{"compound": "HfMoGe (hafnium molybdenum germanide)", "space_group": "Pnma", "system": "(001)-oriented surface, 12.4 Å film", "method": "r²SCAN", "work function [eV]": 4.35}